Calculated properties

PBEsol gives La2RhPd (Amm2) a Poisson's ratio (Hill average) of 0.391, a longitudinal speed of sound in a polycrystal of 3.541 km/s, a transverse speed of sound in a polycrystal of 1.497 km/s and an elastic Debye temperature of 175.9 K. PET-OMat-S (machine-learned potential) predicts that orthorhombic Ti3Co intermetallic (Immm, No. 71) has a shear modulus (Hill average) of 49.39 GPa, a Young's modulus (Hill average) of 130.7 GPa, a Poisson's ratio (Hill average) of 0.323, a longitudinal speed of sound in a polycrystal of 5.789 km/s, a transverse speed of sound in a polycrystal of 2.962 km/s and an elastic Debye temperature of 401.1 K.